Calculated properties

Calculations on YIrC in P42/mmc with LDA yield a volume of 15.7 Å³ per atom.
Calculations on Ba$_4$(O$_2$)Br$_6$ in Cmc2$_1$, orthorhombic with r²SCAN+rVV10 yield a net moment of 0.00 μB per atom.